| Compound | Case | Method | Remark | Result |
|---|---|---|---|---|
| isolated system of one neutral fluorine atom and one neutral xenon atom | lowest-energy electronic solution found, interaction potential in units of the bare nucleus–nucleus Coulomb energy | scalar-relativistic r2SCAN | not checked against measurements | interatomic screening function at 1.8 Å separation 0.000260; interatomic screening function at 2 Å separation -3.23e-05; interatomic screening function at 2.2 Å separation -0.000151 |
| an isolated pair of neutral Tc and Sb atoms | lowest electronic state found, the interaction energy over the bare nuclei's repulsion | scalar-relativistic r2SCAN | not checked against measurements; r2SCAN's free Tc atom has a configuration that isn't the lowest in CCSD(T) | interatomic screening function at 1.8 Å separation 0.000359; interatomic screening function at 2 Å separation 4.1e-05; interatomic screening function at 2.2 Å separation -0.000117; interatomic screening function at 2.4 Å separation -0.000180 |
| isolated system of one neutral chlorine atom and one neutral platinum atom | lowest-energy electronic solution found, interaction potential in units of the bare nucleus–nucleus Coulomb energy | scalar-relativistic r2SCAN | not checked against measurements | interatomic screening function at 0.7 Å separation 0.0221; interatomic screening function at 0.8 Å separation 0.0151; interatomic screening function at 0.9 Å separation 0.0103 |
| an isolated pair of neutral Na and Cl atoms | lowest electronic state found, the interaction energy over the bare nuclei's repulsion | scalar-relativistic r2SCAN | not checked against measurements | interatomic screening function at 0.9 Å separation 0.0228; interatomic screening function at 1 Å separation 0.0172; interatomic screening function at 1.1 Å separation 0.0132; interatomic screening function at 1.2 Å separation 0.0101; interatomic screening function at 1.3 Å separation 0.00745; interatomic screening function at 1.4 Å separation 0.00507 |
| an isolated pair of neutral Be and Ni atoms | lowest electronic state found, the interaction energy over the bare nuclei's repulsion | scalar-relativistic r2SCAN | not checked against measurements | interatomic screening function at 0.1 Å separation 0.498; interatomic screening function at 0.125 Å separation 0.434; interatomic screening function at 0.15 Å separation 0.381; interatomic screening function at 0.2 Å separation 0.291; interatomic screening function at 0.25 Å separation 0.223; interatomic screening function at 0.3 Å separation 0.174 |
| an isolated pair of neutral Na and Ir atoms | lowest electronic state found, the interaction energy over the bare nuclei's repulsion | scalar-relativistic r2SCAN | not checked against measurements; lacks spin-orbit coupling, which matters here | interatomic screening function at 1.5 Å separation 0.00122; interatomic screening function at 1.6 Å separation 0.000818; interatomic screening function at 1.8 Å separation 0.000266; interatomic screening function at 2 Å separation -5.62e-05; interatomic screening function at 2.2 Å separation -0.000259 |
| isolated neutral Sc–Sc atom pair | lowest-energy electronic solution found, interaction potential in units of the bare nucleus–nucleus Coulomb energy | scalar-relativistic r2SCAN | not checked against measurements | interatomic screening function at 1.1 Å separation 0.00876; interatomic screening function at 1.2 Å separation 0.00624; interatomic screening function at 1.3 Å separation 0.00436; interatomic screening function at 1.4 Å separation 0.00295; interatomic screening function at 1.5 Å separation 0.00192; interatomic screening function at 1.6 Å separation 0.00117 |
| isolated system of one neutral phosphorus atom and one neutral zinc atom | lowest-energy electronic solution found, interaction potential in units of the bare nucleus–nucleus Coulomb energy | scalar-relativistic r2SCAN | not checked against measurements | interatomic screening function at 0.5 Å separation 0.0676; interatomic screening function at 0.6 Å separation 0.0467; interatomic screening function at 0.7 Å separation 0.0306; interatomic screening function at 0.8 Å separation 0.0202; interatomic screening function at 0.9 Å separation 0.0138; interatomic screening function at 1 Å separation 0.00970 |
| isolated system of one neutral chromium atom and one neutral cobalt atom | lowest-energy electronic solution found, interaction potential in units of the bare nucleus–nucleus Coulomb energy | scalar-relativistic r2SCAN | not checked against measurements | interatomic screening function at 0.2 Å separation 0.253; interatomic screening function at 0.25 Å separation 0.191; interatomic screening function at 0.3 Å separation 0.147; interatomic screening function at 0.35 Å separation 0.116; interatomic screening function at 0.4 Å separation 0.0942; interatomic screening function at 0.45 Å separation 0.0757 |
| isolated system of one neutral helium atom and one neutral lanthanum atom | lowest-energy electronic solution found, interaction potential in units of the bare nucleus–nucleus Coulomb energy | scalar-relativistic r2SCAN | not checked against measurements; r2SCAN's free La atom has a configuration that isn't the lowest in CCSD(T) | interatomic screening function at 2 Å separation 0.000813; interatomic screening function at 2.2 Å separation 0.000456; interatomic screening function at 2.4 Å separation 0.000300; interatomic screening function at 2.6 Å separation 0.000216; interatomic screening function at 2.8 Å separation 0.000173; interatomic screening function at 3 Å separation 0.000143 |
| isolated system of one neutral sulfur atom and one neutral nickel atom | lowest-energy electronic solution found, interaction potential in units of the bare nucleus–nucleus Coulomb energy | scalar-relativistic r2SCAN | not checked against measurements | interatomic screening function at 1.1 Å separation 0.00544; interatomic screening function at 1.2 Å separation 0.00344; interatomic screening function at 1.3 Å separation 0.00197; interatomic screening function at 1.4 Å separation 0.000891; interatomic screening function at 1.5 Å separation 0.000111; interatomic screening function at 1.6 Å separation -0.000437 |
| isolated system of one neutral cobalt atom and one neutral bromine atom | lowest-energy electronic solution found, interaction potential in units of the bare nucleus–nucleus Coulomb energy | scalar-relativistic r2SCAN | not checked against measurements | interatomic screening function at 0.25 Å separation 0.179; interatomic screening function at 0.3 Å separation 0.141; interatomic screening function at 0.35 Å separation 0.110; interatomic screening function at 0.4 Å separation 0.0857; interatomic screening function at 0.45 Å separation 0.0682; interatomic screening function at 0.5 Å separation 0.0555 |
| isolated system of one neutral phosphorus atom and one neutral xenon atom | lowest-energy electronic solution found, interaction potential in units of the bare nucleus–nucleus Coulomb energy | scalar-relativistic r2SCAN | not checked against measurements | interatomic screening function at 0.25 Å separation 0.182; interatomic screening function at 0.3 Å separation 0.146; interatomic screening function at 0.35 Å separation 0.116; interatomic screening function at 0.4 Å separation 0.0933; interatomic screening function at 0.45 Å separation 0.0763; interatomic screening function at 0.5 Å separation 0.0636 |
| an isolated pair of neutral He and Si atoms | lowest electronic state found, the interaction energy over the bare nuclei's repulsion | scalar-relativistic r2SCAN | not checked against measurements | interatomic screening function at 2 Å separation 0.00120; interatomic screening function at 2.2 Å separation 0.000694; interatomic screening function at 2.4 Å separation 0.000378; interatomic screening function at 2.6 Å separation 0.000197 |
| an isolated pair of neutral Sc and Ni atoms | lowest electronic state found, the interaction energy over the bare nuclei's repulsion | scalar-relativistic r2SCAN | not checked against measurements | interatomic screening function at 1.1 Å separation 0.00444; interatomic screening function at 1.2 Å separation 0.00266; interatomic screening function at 1.3 Å separation 0.00147; interatomic screening function at 1.4 Å separation 0.000673; interatomic screening function at 1.5 Å separation 0.000153; interatomic screening function at 1.6 Å separation -0.000182 |
| isolated system of one neutral magnesium atom and one neutral lead atom | lowest-energy electronic solution found, interaction potential in units of the bare nucleus–nucleus Coulomb energy | scalar-relativistic r2SCAN | not checked against measurements | interatomic screening function at 0.25 Å separation 0.164; interatomic screening function at 0.3 Å separation 0.127; interatomic screening function at 0.35 Å separation 0.100; interatomic screening function at 0.4 Å separation 0.0800; interatomic screening function at 0.45 Å separation 0.0645; interatomic screening function at 0.5 Å separation 0.0522 |
| an isolated pair of neutral H and Br atoms | lowest electronic state found, the interaction energy over the bare nuclei's repulsion | scalar-relativistic r2SCAN | not checked against measurements | interatomic screening function at 1.2 Å separation -0.00744 |
| isolated system of one neutral iron atom and one neutral rhodium atom | lowest-energy electronic solution found, interaction potential in units of the bare nucleus–nucleus Coulomb energy | scalar-relativistic r2SCAN | not checked against measurements | interatomic screening function at 2 Å separation -0.000333 |
| isolated system of one neutral titanium atom and one neutral copper atom | lowest-energy electronic solution found, interaction potential in units of the bare nucleus–nucleus Coulomb energy | scalar-relativistic r2SCAN | not checked against measurements; r2SCAN's free Ti atom has a configuration that isn't the lowest in CCSD(T) | interatomic screening function at 0.8 Å separation 0.0165; interatomic screening function at 0.9 Å separation 0.0114; interatomic screening function at 1 Å separation 0.00779; interatomic screening function at 1.1 Å separation 0.00524; interatomic screening function at 1.2 Å separation 0.00347; interatomic screening function at 1.3 Å separation 0.00227 |
| an isolated pair of neutral H and Ni atoms | lowest electronic state found, the interaction energy over the bare nuclei's repulsion | scalar-relativistic r2SCAN | not checked against measurements | interatomic screening function at 0.05 Å separation 0.691; interatomic screening function at 0.07 Å separation 0.610; interatomic screening function at 0.1 Å separation 0.514; interatomic screening function at 0.125 Å separation 0.453; interatomic screening function at 0.15 Å separation 0.401; interatomic screening function at 0.2 Å separation 0.316 |
| isolated system of one neutral titanium atom and one neutral yttrium atom | lowest-energy electronic solution found, interaction potential in units of the bare nucleus–nucleus Coulomb energy | scalar-relativistic r2SCAN | not checked against measurements | interatomic screening function at 0.6 Å separation 0.0414; interatomic screening function at 0.7 Å separation 0.0292; interatomic screening function at 0.8 Å separation 0.0204 |
| isolated system of one neutral fluorine atom and one neutral antimony atom | lowest-energy electronic solution found, interaction potential in units of the bare nucleus–nucleus Coulomb energy | scalar-relativistic r2SCAN | not checked against measurements | interatomic screening function at 1.1 Å separation 0.00722; interatomic screening function at 1.2 Å separation 0.00432; interatomic screening function at 1.3 Å separation 0.00233; interatomic screening function at 1.4 Å separation 0.000976; interatomic screening function at 1.5 Å separation 7.61e-05; interatomic screening function at 1.6 Å separation -0.000511 |
| isolated neutral Te–Te atom pair | lowest-energy electronic solution found, interaction potential in units of the bare nucleus–nucleus Coulomb energy | scalar-relativistic r2SCAN | not checked against measurements | interatomic screening function at 0.8 Å separation 0.0160; interatomic screening function at 0.9 Å separation 0.0115; interatomic screening function at 1 Å separation 0.00813; interatomic screening function at 1.1 Å separation 0.00580; interatomic screening function at 1.2 Å separation 0.00419; interatomic screening function at 1.3 Å separation 0.00306 |
| isolated system of one neutral magnesium atom and one neutral bromine atom | lowest-energy electronic solution found, interaction potential in units of the bare nucleus–nucleus Coulomb energy | scalar-relativistic r2SCAN | not checked against measurements | interatomic screening function at 1.2 Å separation 0.00709; interatomic screening function at 1.3 Å separation 0.00521; interatomic screening function at 1.4 Å separation 0.00365; interatomic screening function at 1.5 Å separation 0.00239; interatomic screening function at 1.6 Å separation 0.00139; interatomic screening function at 1.8 Å separation 3.68e-05 |
| isolated system of one neutral boron atom and one neutral scandium atom | lowest-energy electronic solution found, interaction potential in units of the bare nucleus–nucleus Coulomb energy | scalar-relativistic r2SCAN | not checked against measurements | interatomic screening function at 0.35 Å separation 0.165; interatomic screening function at 0.4 Å separation 0.136; interatomic screening function at 0.45 Å separation 0.113; interatomic screening function at 0.5 Å separation 0.0960; interatomic screening function at 0.6 Å separation 0.0694; interatomic screening function at 0.7 Å separation 0.0479 |
| isolated system of one neutral argon atom and one neutral platinum atom | lowest-energy electronic solution found, interaction potential in units of the bare nucleus–nucleus Coulomb energy | scalar-relativistic r2SCAN | not checked against measurements; lacks spin-orbit coupling, which matters here | interatomic screening function at 2.8 Å separation -2.13e-06 |
| isolated system of one neutral nitrogen atom and one neutral ruthenium atom | lowest-energy electronic solution found, interaction potential in units of the bare nucleus–nucleus Coulomb energy | scalar-relativistic r2SCAN | not checked against measurements | interatomic screening function at 1 Å separation 0.00614; interatomic screening function at 1.1 Å separation 0.00301; interatomic screening function at 1.2 Å separation 0.000957; interatomic screening function at 1.3 Å separation -0.000358; interatomic screening function at 1.4 Å separation -0.00115 |
| an isolated pair of neutral B and Ca atoms | lowest electronic state found, the interaction energy over the bare nuclei's repulsion | scalar-relativistic r2SCAN | not checked against measurements | interatomic screening function at 0.1 Å separation 0.523; interatomic screening function at 0.125 Å separation 0.461; interatomic screening function at 0.15 Å separation 0.410; interatomic screening function at 0.2 Å separation 0.330; interatomic screening function at 0.25 Å separation 0.264; interatomic screening function at 0.3 Å separation 0.212 |
| an isolated pair of neutral Y and Cd atoms | lowest electronic state found, the interaction energy over the bare nuclei's repulsion | scalar-relativistic r2SCAN | not checked against measurements | interatomic screening function at 0.3 Å separation 0.123; interatomic screening function at 0.35 Å separation 0.0982; interatomic screening function at 0.4 Å separation 0.0784; interatomic screening function at 0.45 Å separation 0.0623; interatomic screening function at 0.5 Å separation 0.0505; interatomic screening function at 0.6 Å separation 0.0348 |
| an isolated pair of neutral Mn and As atoms | lowest electronic state found, the interaction energy over the bare nuclei's repulsion | scalar-relativistic r2SCAN | not checked against measurements | interatomic screening function at 2 Å separation -0.000225; interatomic screening function at 2.2 Å separation -0.000331 |
| isolated system of one neutral aluminum atom and one neutral potassium atom | lowest-energy electronic solution found, interaction potential in units of the bare nucleus–nucleus Coulomb energy | scalar-relativistic r2SCAN | not checked against measurements | interatomic screening function at 0.125 Å separation 0.431; interatomic screening function at 0.15 Å separation 0.377; interatomic screening function at 0.2 Å separation 0.290; interatomic screening function at 0.25 Å separation 0.228; interatomic screening function at 0.3 Å separation 0.185; interatomic screening function at 0.35 Å separation 0.156 |
| isolated system of one neutral sodium atom and one neutral thallium atom | lowest-energy electronic solution found, interaction potential in units of the bare nucleus–nucleus Coulomb energy | scalar-relativistic r2SCAN | not checked against measurements; lacks spin-orbit coupling, which matters here | interatomic screening function at 1.5 Å separation 0.00177; interatomic screening function at 1.6 Å separation 0.00131; interatomic screening function at 1.8 Å separation 0.000715; interatomic screening function at 2 Å separation 0.000369; interatomic screening function at 2.2 Å separation 0.000153; interatomic screening function at 2.4 Å separation 2e-05 |